crystalline Hf on amorphous HfO2 with 2 O/nm² between them was studied in r²SCAN (remark: a learned potential made the glass), where its work function of the parted electrode equals 4.194 eV and its unrelaxed work of separation equals 3.896 J/m².
Within r²SCAN, the Be₃W/amorphous Al₂O₃ interface (remark: a learned potential made the glass) is found to have a work function of the parted electrode of 4.095 eV and a unrelaxed work of separation of 2.660 J/m².
Within r²SCAN, the CoIr/amorphous HfO₂ interface (remark: a learned potential made the glass) is found to have a work function of the parted electrode of 4.796 eV and a unrelaxed work of separation of 2.294 J/m².
Within r²SCAN, crystalline Mo3VC4 on amorphous Al2O3 (remark: a learned potential made the glass) is found to have a work function of the parted electrode of 4.224 eV and a unrelaxed work of separation of 0.841 J/m².
the Ru₃W/amorphous ZrO₂ interface was studied in r²SCAN (remark: a learned potential made the glass), where its work function of the parted electrode equals 4.424 eV and its unrelaxed work of separation equals 2.267 J/m².
Within r²SCAN, the crystalline Ru₃Pb/amorphous ZrO₂ interface (remark: a learned potential made the glass) is found to have a work function of the parted electrode of 4.236 eV and a unrelaxed work of separation of 1.384 J/m².
Within r²SCAN, the crystalline Ni₃Al/amorphous Al₂O₃ interface, with 4.5 O/nm² at the interface (remark: a learned potential made the glass) is found to have a work function of the parted electrode of 5.472 eV and a unrelaxed work of separation of 2.670 J/m².
Re on amorphous HfO2 was studied in r²SCAN (remark: a learned potential made the glass), where its work function of the parted electrode equals 4.535 eV and its unrelaxed work of separation equals 2.773 J/m².
the CrRu/amorphous ZrO₂ interface was studied in r²SCAN (remark: a learned potential made the glass), where its work function of the parted electrode equals 4.214 eV and its unrelaxed work of separation equals 2.684 J/m².
Within r²SCAN, the Cd₃Ca/amorphous Al₂O₃ interface (remark: a learned potential made the glass) is found to have a work function of the parted electrode of 2.766 eV and a unrelaxed work of separation of 1.497 J/m².
Within r²SCAN, the crystalline Nb₃Zr/amorphous HfO₂ interface (remark: a learned potential made the glass) is found to have a work function of the parted electrode of 4.254 eV and a unrelaxed work of separation of 3.297 J/m².
Within r²SCAN, the BaLu/amorphous Al₂O₃ interface (remark: a learned potential made the glass) is found to have a work function of the parted electrode of 2.383 eV and a unrelaxed work of separation of 2.715 J/m².
the RuSi/amorphous ZrO₂ interface was studied in r²SCAN (remark: a learned potential made the glass), where its work function of the parted electrode equals 4.543 eV and its unrelaxed work of separation equals 1.669 J/m².
largely disordered AlZn on amorphous HfO2 with 4.5 O/nm² between them was studied in r²SCAN (remark: a learned potential made the glass), where its work function of the parted electrode equals 4.814 eV.
crystalline IrMo on amorphous Al2O3 with 7 O/nm² between them was studied in r²SCAN (remark: a learned potential made the glass), where its work function of the parted electrode equals 5.867 eV and its unrelaxed work of separation equals 1.887 J/m².
Within r²SCAN, the largely disordered HfNi/amorphous Al₂O₃ interface, with 4.5 O/nm² at the interface (remark: a learned potential made the glass) is found to have a work function of the parted electrode of 4.233 eV.
the crystalline Ir₃W/amorphous HfO₂ interface, with 7 O/nm² at the interface was studied in r²SCAN (remark: a learned potential made the glass), where its work function of the parted electrode equals 6.297 eV and its unrelaxed work of separation equals 2.466 J/m².
Within r²SCAN, largely disordered Pb on amorphous HfO2 with 7 O/nm² between them (remark: a learned potential made the glass) is found to have a work function of the parted electrode of 4.622 eV.
Within r²SCAN, crystalline Zr3HfN4 on amorphous Al2O3 (remark: a learned potential made the glass) is found to have a work function of the parted electrode of 4.313 eV and a unrelaxed work of separation of 1.210 J/m².
the crystalline Pt₃Al/amorphous ZrO₂ interface, with 7 O/nm² at the interface was studied in r²SCAN (remark: a learned potential made the glass), where its work function of the parted electrode equals 5.792 eV and its unrelaxed work of separation equals 3.178 J/m².
Within r²SCAN, the crystalline MoSc/amorphous Al₂O₃ interface (remark: a learned potential made the glass) is found to have a work function of the parted electrode of 3.204 eV and a unrelaxed work of separation of 3.988 J/m².
Within r²SCAN, In on amorphous Al2O3 (remark: a learned potential made the glass) is found to have a work function of the parted electrode of 3.884 eV and a unrelaxed work of separation of 0.400 J/m².
the crystalline Zr₃MoC₄/amorphous HfO₂ interface, with 2 O/nm² at the interface was studied in r²SCAN (remark: a learned potential made the glass), where its work function of the parted electrode equals 4.496 eV and its unrelaxed work of separation equals 3.170 J/m².
the crystalline AlW/amorphous ZrO₂ interface was studied in r²SCAN (remark: a learned potential made the glass), where its work function of the parted electrode equals 4.127 eV and its unrelaxed work of separation equals 3.076 J/m².